Within r2SCAN+rVV10, the reaction Ru(EtCp)2 → C14H17Ru* + H* (by C-H scission; Ru(EtCp)2 = bis(ethylcyclopentadienyl)ruthenium) at a full inhibitor layer of imidazole (bound by imidazole → C3H3N2* + ½ H2; 6.1 per nm²), less one molecule per cell, on bare copper(111) (1.48 nm² of surface per supercell) is found to have a reacting C–H bond distance at the saddle point of 1.83 Å, a reacting H–Cu bond distance at the saddle point of 1.52 Å and a reacting C–Cu bond distance at the saddle point of 2.21 Å.

The reaction Ru(EtCp)2 → C14H17Ru* + H* (by C-H scission; Ru(EtCp)2 = bis(ethylcyclopentadienyl)ruthenium) at a full inhibitor layer of aniline (bound by aniline → C6H6N* + ½ H2; 2.7 per nm²) on bare tungsten(110) (1.48 nm² of surface per supercell) was studied in r2SCAN+rVV10 (remark: the inhibitors move aside, over an unknown barrier), where its reacting C–H bond distance at the saddle point equals 1.40 Å, its reacting H–W bond distance at the saddle point equals 1.87 Å and its reacting C–W bond distance at the saddle point equals 2.31 Å.